Calculated properties

formula & symmetry & theory & volumetric mass density [g cm⁻³] & energy relative to competing phases [meV per atom] & energy of cohesion [eV atom⁻¹] \\
\hline
Gd$_2$ZnTiO$_6$ & P2$_1$/c & DFT (r2SCAN) & 7.47 & 18 & 6.37 \\